Calculated properties

[transition-state theory on HSE06-D3(BJ)//r2SCAN+rVV10] H-covered Si(110), reaction SiCl2(g) + H* → SiHCl2* (insertion in a surface bond) at a surface Si atom, 1.25 nm² cell (remark: not checked against measurements): common logarithm of the barrier-crossing frequency per free site, in s⁻¹, from the gas at 1 Torr and 400 °C = 1.2, common logarithm of the barrier-crossing frequency per free site, in s⁻¹, from the gas at 1 Torr and 600 °C = 1.3, common logarithm of the barrier-crossing frequency per free site, in s⁻¹, from the gas at 1 Torr and 800 °C = 1.4, common logarithm of the barrier-crossing frequency per free site, in s⁻¹, from the gas at 1 Torr and 1000 °C = 1.5, log10 of the rate constant in s⁻¹ from the adsorbed state at 400 °C = 7.8, log10 of the rate constant in s⁻¹ from the adsorbed state at 600 °C = 8.8
[transition-state theory on rev-vdW-DF2//r2SCAN+rVV10] amorphous SiO2 with an areal fluorine density of 4.1 atoms/nm², etch step (*O)2SiF2 + HCl(g) → (*O)SiClF2 + *OH (HCl breaking the Si-O back bond), central Si with r(Si–F) = 1.56, 1.58 Å and r(Si–O) = 1.60, 1.61 Å before reaction, scissile bond 1.61 Å, A_cell = 1.45 nm² (remark: r2SCAN+rVV10 missed its lab check on barriers; one patch of a glass that a learned potential made; one site of one small amorphous model; the surface is metastable, as it has a lower form): log10 of the elementary-step rate per free surface site in s⁻¹ from the gas at p = 1 Torr and T = 25 °C = -17.4, log10 of the elementary-step rate per free surface site in s⁻¹ from the gas at p = 1 Torr and T = 250 °C = -9.0, log10 of the elementary-step rate per free surface site in s⁻¹ from the gas at p = 1 Torr and T = 600 °C = -4.4, log10 of the rate constant in s⁻¹ for reaction from the adsorbed state at 25 °C = -12.4, log10 of the rate constant in s⁻¹ for reaction from the adsorbed state at 250 °C = -2.4, log10 of the rate constant in s⁻¹ for reaction from the adsorbed state at 600 °C = 2.8